Computed values

RPBE//rev-vdW-DF2 gives the conversion of surface-bound CH3C(CH2)CH2 to tmm and atomic hydrogen adsorbates on ruthenium (10-15) (tmm: trimethylenemethane) an E_a from the adsorbed reactant of 0.60 eV.